First-principles data

VTi3C2Sb2 (No. 156) was studied in OFR2 (remark: doubtful: it includes the strain energy of another functional's geometry), where its enthalpy of formation equals -0.70 eV atom⁻¹. Within r2SCAN+SOC, the (10-10) surface of Y3Ag2Al (P-3m1) (8.7 Å film) is found to have a calculated band-gap energy of 0.00 eV. Within r2SCAN+rVV10, Ag substituting for Ge (site 4 of 4) in Ge4SSe3 (P21) (1 in 16) is found to have a substitutional energy of 0.78 eV. Ga_{Al} (site 3 of 3) in Al5Ni4Ru (No. 123) (1 in every 20 substituted) was studied in HSE06, where its substitutional energy equals 0.53 eV. Within r2SCAN+D3(BJ), neutral S_{Pt} (site 2 of 3) in Pt3VSSe7 (No. 6) (24-site supercell) is found to have a DOS within ~0.4 eV of E_F of 0.251 states/eV per atom, a degree of spin polarisation around E_F of 44.66 %, a net μ_spin per cell of 2.782 Bohr magnetons and a largest on-site spin moment of 1.556 Bohr magnetons. Within r2SCAN, neutral Ca_{Pu} in PuCaO4 (No. 166) (supercell size: 24 atoms, reference: pure elements) (remark: doubtful) is found to have an E_f of 6.20 eV. A neutral Sc vacancy (next to 6 Ga, 2 In and 6 Sc) in Sc6InGa5 (Immm) (24-atom cell) was studied in r2SCAN, where its DOS within ~0.4 eV of E_F equals 0.575 states/eV per atom. Within PET-OMAD-S+D3(BJ) (machine-learned potential), SnAl2Br6 (No. 146) is found to have a G_Hill of 4.04 GPa, an isotropic Young's modulus in the Voigt–Reuss–Hill (VRH) scheme of 10.99 GPa, an elastic modulus C11 of 27.57 GPa, an elastic modulus C12 of 8.02 GPa, an elastic modulus C13 of 5.66 GPa and an elastic modulus C33 of 24.50 GPa. Within r2SCAN, Hf7ZrC4S2O2 (Pm) is found to have a V/N of 13.6 Å³/atom. Within HSE06, Pt_{Rh} in Zn7Rh (No. 225) (1 in every 4 substituted) is found to have a DOS within ~0.4 eV of E_F of 0.257 states/eV per atom. The (100) surface of Hf2Rh2In (P4/mbm) (11.3 Å film) was studied in r2SCAN (remark: doubtful), where its DOS within ~0.2 eV of E_F equals 0.474 states/eV per atom. Hf_{Ta} (site 2 of 2) in Ta2TiZrSi8 (No. 25) (1 in every 8 substituted) was studied in r2SCAN+SOC (remark: doubtful: it includes the strain energy of another functional's geometry), where its substitutional energy equals -0.87 eV. Within PET-OMat-S (machine-learned potential), neutral Sb_{Te} in USbTe (No. 129) (supercell size: 24 atoms, reference: pure elements) is found to have an E_f of 0.82 eV. Pt_{Ir} in ZnRh2Ir (No. 139) (1 in every 8 substituted) was studied in r2SCAN, where its DOS within ~0.4 eV of E_F equals 0.740 states/eV per atom. Within TM, Ga_{Al} (next to 8 Al, 2 Cu and 2 Ti) in Al9CuAgTi (No. 99) (1 in every 36 substituted) (remark: doubtful: it includes the strain energy of another functional's geometry) is found to have a substitutional energy of -0.02 eV. Pt2MgSi2(010) (No. 12) (thickness t = 13.7 Å) was studied in r2SCAN, where its DOS within ~0.2 eV of E_F equals 0.307 states/eV per atom.